{"formula": "Hf2Rh2Au", "sg": "P4/mbm", "xc": "BEEF-vdW", "theoretical E_g [eV]": 0.00}